1. WSi2 (space group I4/mmm), 0.2 at.% excess W: r2SCAN + transition-state theory with r2SCAN vibrations (remark: this method missed its lab check on diffusion in compounds; a lower path may exist; uses lower magnetic states in which it wasn't relaxed; may not be converged with the cell's size) Arrhenius activation energy at 300 °C of the net-transport (not tracer) diffusivity of W (along c) 3.47 eV, log10 of the net-transport (not tracer) diffusivity of W in cm²/s at 100 °C (along c) -50.6, log10 of the net-transport (not tracer) diffusivity of W in cm²/s at 300 °C (along c) -34.3, log10 of the net-transport (not tracer) diffusivity of W in cm²/s at 400 °C (along c) -29.8, prefactor of the net-transport (not tracer) diffusivity of W (along c) 0.0002 cm²/s, activation volume of the net-transport (not tracer) diffusivity of W (along c) 0.34 atomic volumes